DFT results

With rev-vdW-DF2, we obtain for Al(CH3CH(CH2)CH3)2(acac) adsorbed on Al/Cu-terminated θ-CuAl2(101) (acac: acetylacetonate) a maximum C-O bond length within the adsorbate of 1.50 Å.